Compound & Symmetry & Functional & Remark & Result \\
\hline
Ba2ZnAs2 & Cmc21 & r2SCAN+rVV10 & - & RMS atomic displacement (As, a axis, 298 K) 0.093 Å; b-axis RMS displacement of As at 298 K 0.117 Å; rms thermal displacement of As atoms parallel to c at 298 K 0.112 Å \\
SrTi2O5 & Cmcm & DFT (r2SCAN) & - & RMS atomic displacement (O, a axis, 298 K) 0.089 Å; b-axis RMS displacement of O at 298 K 0.088 Å; rms thermal displacement of O atoms parallel to c at 298 K 0.089 Å \\
BaFeTeO6 & P312 & r2SCAN+U & Force constants that were fitted to randomly displaced supercells do give a clearly imaginary mode, which these waves may have missed & rms thermal displacement of Ba atoms parallel to c at 298 K 0.085 Å; 298 K rms displacement ⟨u_⊥c²⟩^(1/2) of barium atoms 0.106 Å; rms thermal displacement of Fe atoms parallel to c at 298 K 0.096 Å; 298 K rms displacement ⟨u_⊥c²⟩^(1/2) of iron atoms 0.072 Å; rms thermal displacement of Te atoms parallel to c at 298 K 0.088 Å; 298 K rms displacement ⟨u_⊥c²⟩^(1/2) of tellurium atoms 0.068 Å \\
Zn3MnF8 & Cm & r2SCAN+U & - & RMS atomic displacement (Zn, a axis, 298 K) 0.116 Å; b-axis RMS displacement of Zn at 298 K 0.104 Å; rms thermal displacement of Zn atoms parallel to c at 298 K 0.108 Å; RMS atomic displacement (Mn, a axis, 298 K) 0.117 Å; b-axis RMS displacement of Mn at 298 K 0.099 Å; rms thermal displacement of Mn atoms parallel to c at 298 K 0.119 Å \\
Ba3HfF10 & Cmcm & DFT (r2SCAN) & - & RMS atomic displacement (F, a axis, 298 K) 0.113 Å; b-axis RMS displacement of F at 298 K 0.135 Å; rms thermal displacement of F atoms parallel to c at 298 K 0.132 Å \\
CaY2S4 & Pnma & DFT (r2SCAN) & - & RMS atomic displacement (S, a axis, 298 K) 0.089 Å; b-axis RMS displacement of S at 298 K 0.088 Å; rms thermal displacement of S atoms parallel to c at 298 K 0.093 Å \\
YMn2Ge2 & I4/mmm & DFT (r2SCAN) & - & rms thermal displacement of Y atoms parallel to c at 298 K 0.090 Å; 298 K rms displacement ⟨u_⊥c²⟩^(1/2) of yttrium atoms 0.083 Å; rms thermal displacement of Mn atoms parallel to c at 298 K 0.083 Å; 298 K rms displacement ⟨u_⊥c²⟩^(1/2) of manganese atoms 0.084 Å; rms thermal displacement of Ge atoms parallel to c at 298 K 0.080 Å; 298 K rms displacement ⟨u_⊥c²⟩^(1/2) of germanium atoms 0.082 Å \\
NaBaBi & P-62m & r2SCAN+rVV10 & - & rms thermal displacement of Na atoms parallel to c at 298 K 0.144 Å; 298 K rms displacement ⟨u_⊥c²⟩^(1/2) of sodium atoms 0.151 Å; rms thermal displacement of Ba atoms parallel to c at 298 K 0.116 Å; 298 K rms displacement ⟨u_⊥c²⟩^(1/2) of barium atoms 0.122 Å; rms thermal displacement of Bi atoms parallel to c at 298 K 0.106 Å; 298 K rms displacement ⟨u_⊥c²⟩^(1/2) of bismuth atoms 0.117 Å \\
ZrCuGe2 & P4/nmm & DFT (r2SCAN) & - & rms thermal displacement of Zr atoms parallel to c at 298 K 0.064 Å; 298 K rms displacement ⟨u_⊥c²⟩^(1/2) of zirconium atoms 0.064 Å; rms thermal displacement of Cu atoms parallel to c at 298 K 0.084 Å; 298 K rms displacement ⟨u_⊥c²⟩^(1/2) of copper atoms 0.082 Å; rms thermal displacement of Ge atoms parallel to c at 298 K 0.082 Å; 298 K rms displacement ⟨u_⊥c²⟩^(1/2) of germanium atoms 0.071 Å \\
Hf3Ni4Sb2As2 & I-42m & DFT (r2SCAN) & - & rms thermal displacement of As atoms parallel to c at 298 K 0.063 Å; 298 K rms displacement ⟨u_⊥c²⟩^(1/2) of arsenic atoms 0.077 Å \\
YAsTe & Pnma & r2SCAN+rVV10 & - & RMS atomic displacement (Te, a axis, 298 K) 0.081 Å; b-axis RMS displacement of Te at 298 K 0.076 Å; rms thermal displacement of Te atoms parallel to c at 298 K 0.082 Å \\
Rb5CuO2Te & P4/mmm & r2SCAN+rVV10 & - & rms thermal displacement of Rb atoms parallel to c at 298 K 0.170 Å; 298 K rms displacement ⟨u_⊥c²⟩^(1/2) of rubidium atoms 0.164 Å; rms thermal displacement of Cu atoms parallel to c at 298 K 0.121 Å; 298 K rms displacement ⟨u_⊥c²⟩^(1/2) of copper atoms 0.124 Å; rms thermal displacement of O atoms parallel to c at 298 K 0.125 Å; 298 K rms displacement ⟨u_⊥c²⟩^(1/2) of oxygen atoms 0.145 Å \\
LiRhS4 & P21/c & DFT (r2SCAN) & - & RMS atomic displacement (Li, a axis, 298 K) 0.120 Å; b-axis RMS displacement of Li at 298 K 0.119 Å; rms thermal displacement of Li atoms parallel to c at 298 K 0.112 Å; RMS atomic displacement (Rh, a axis, 298 K) 0.064 Å; b-axis RMS displacement of Rh at 298 K 0.060 Å; rms thermal displacement of Rh atoms parallel to c at 298 K 0.060 Å \\
Ba6Mg7H26 & Immm & DFT (r2SCAN) & - & RMS atomic displacement (H, a axis, 298 K) 0.163 Å; b-axis RMS displacement of H at 298 K 0.168 Å; rms thermal displacement of H atoms parallel to c at 298 K 0.168 Å \\
CsPd2F5 & Imma & DFT (r2SCAN) & - & RMS atomic displacement (Cs, a axis, 298 K) 0.147 Å; b-axis RMS displacement of Cs at 298 K 0.127 Å; rms thermal displacement of Cs atoms parallel to c at 298 K 0.186 Å; RMS atomic displacement (Pd, a axis, 298 K) 0.119 Å; b-axis RMS displacement of Pd at 298 K 0.095 Å; rms thermal displacement of Pd atoms parallel to c at 298 K 0.107 Å \\
Sr2LuIrO6 & P21/c & DFT (r2SCAN) & - & RMS atomic displacement (Sr, a axis, 298 K) 0.088 Å; b-axis RMS displacement of Sr at 298 K 0.093 Å; rms thermal displacement of Sr atoms parallel to c at 298 K 0.088 Å; RMS atomic displacement (Lu, a axis, 298 K) 0.060 Å; b-axis RMS displacement of Lu at 298 K 0.060 Å; rms thermal displacement of Lu atoms parallel to c at 298 K 0.060 Å \\
Mg2MnAl3S8 & R-3m & DFT (r2SCAN) & - & rms thermal displacement of Mg atoms parallel to c at 298 K 0.098 Å; 298 K rms displacement ⟨u_⊥c²⟩^(1/2) of magnesium atoms 0.096 Å; rms thermal displacement of Mn atoms parallel to c at 298 K 0.087 Å; 298 K rms displacement ⟨u_⊥c²⟩^(1/2) of manganese atoms 0.092 Å; rms thermal displacement of Al atoms parallel to c at 298 K 0.099 Å; 298 K rms displacement ⟨u_⊥c²⟩^(1/2) of aluminum atoms 0.094 Å \\
β-iron disilicide & - & DFT (r2SCAN) & - & RMS atomic displacement (Fe, a axis, 298 K) 0.051 Å; b-axis RMS displacement of Fe at 298 K 0.049 Å; rms thermal displacement of Fe atoms parallel to c at 298 K 0.049 Å; RMS atomic displacement (Si, a axis, 298 K) 0.058 Å; b-axis RMS displacement of Si at 298 K 0.058 Å; rms thermal displacement of Si atoms parallel to c at 298 K 0.058 Å \\
Ti5GaSb2 & I4/mcm & DFT (r2SCAN) & - & rms thermal displacement of Ti atoms parallel to c at 298 K 0.077 Å; 298 K rms displacement ⟨u_⊥c²⟩^(1/2) of titanium atoms 0.073 Å; rms thermal displacement of Ga atoms parallel to c at 298 K 0.065 Å; 298 K rms displacement ⟨u_⊥c²⟩^(1/2) of gallium atoms 0.075 Å; rms thermal displacement of Sb atoms parallel to c at 298 K 0.082 Å; 298 K rms displacement ⟨u_⊥c²⟩^(1/2) of antimony atoms 0.066 Å \\
Ba2Y2CuPtO8 & Pnma & DFT (r2SCAN) & - & RMS atomic displacement (O, a axis, 298 K) 0.088 Å; b-axis RMS displacement of O at 298 K 0.085 Å; rms thermal displacement of O atoms parallel to c at 298 K 0.084 Å \\
Mn2Fe3Al3 & Immm & DFT (r2SCAN) & - & RMS atomic displacement (Mn, a axis, 298 K) 0.072 Å; b-axis RMS displacement of Mn at 298 K 0.075 Å; rms thermal displacement of Mn atoms parallel to c at 298 K 0.074 Å; RMS atomic displacement (Fe, a axis, 298 K) 0.069 Å; b-axis RMS displacement of Fe at 298 K 0.074 Å; rms thermal displacement of Fe atoms parallel to c at 298 K 0.075 Å \\
GdBiO3 & R-3 & DFT (r2SCAN) & - & rms thermal displacement of Gd atoms parallel to c at 298 K 0.093 Å; 298 K rms displacement ⟨u_⊥c²⟩^(1/2) of gadolinium atoms 0.073 Å; rms thermal displacement of Bi atoms parallel to c at 298 K 0.093 Å; 298 K rms displacement ⟨u_⊥c²⟩^(1/2) of bismuth atoms 0.086 Å; rms thermal displacement of O atoms parallel to c at 298 K 0.109 Å; 298 K rms displacement ⟨u_⊥c²⟩^(1/2) of oxygen atoms 0.101 Å \\
V2O3F & Amm2 & r2SCAN+U & - & RMS atomic displacement (V, a axis, 298 K) 0.054 Å; b-axis RMS displacement of V at 298 K 0.058 Å; rms thermal displacement of V atoms parallel to c at 298 K 0.070 Å; RMS atomic displacement (O, a axis, 298 K) 0.067 Å; b-axis RMS displacement of O at 298 K 0.069 Å; rms thermal displacement of O atoms parallel to c at 298 K 0.085 Å \\
C8H16Ba2O14 & P-1 & r2SCAN+rVV10 & - & RMS atomic displacement (C, a axis, 298 K) 0.131 Å; b-axis RMS displacement of C at 298 K 0.126 Å; rms thermal displacement of C atoms parallel to c at 298 K 0.099 Å; RMS atomic displacement (O, a axis, 298 K) 0.187 Å; b-axis RMS displacement of O at 298 K 0.146 Å; rms thermal displacement of O atoms parallel to c at 298 K 0.136 Å \\